Crystal; Symmetry; Functional; Atomic volume [Å^3/atom]
GaTi4Si; P4/mcc, No. 124; r²SCAN; 15.9